Simulation summary

Formula & Symmetry & System & Theory & Bader charge of the F atom (defect charge +1) [e] \\
\hline
ordered inverse spinel Zn2SnO4 & P4_122 & O-site F, on the 8d site with 3 Zn + 1 Sn neighbours at a mean 2.04 Å & r²SCAN & -0.80 \\